- intergranular diffusion of Ar along the Σ5 (310)[001] symmetrical tilt boundary in fcc Rh: r2SCAN meta-GGA (remark: this method missed its lab check; may depend on the cell's width) change in diffusion activation energy from bulk to boundary (direction of lowest activation energy) -0.65 eV, activation enthalpy of s·δ·Dgb relative to volume diffusion, lowest-energy direction -2.75 eV